With SevenNet-l3i5 (machine-learned potential), we obtain for monoclinic Y5SiSe5 (C2/m) an E_form of -1.73 eV per atom.
Calculations on ZrSnS3Se (Pmn21) with rMS-RPBEl yield an average electron effective mass of 0.53 m₀.
Calculations on Ca2MgHf9N3 (P-3m1) with rMS-RPBEl (remark: doubtful: it includes the strain energy of another functional's geometry) yield an E_form of -0.34 eV per atom.
Calculations on Ga4Al2N3AsP2 (R3) with DFT-PBEsol yield a volume per atom of 15.5 A^3/atom.